- OsAlP in Aea2: HSE06 with spin-orbit coupling band gap with spin-orbit coupling in HSE06 1.14 eV, spin splitting at the valence edge in HSE06 205 meV, linear coefficient of the valence edge's spin splitting in HSE06 1.40 eV Å, share of Rashba's pattern in the valence edge's spins in HSE06 50 %, share of the valence edge's spins on one axis in HSE06 100 %, overall share of the valence edge's spins on one axis in HSE06 100 %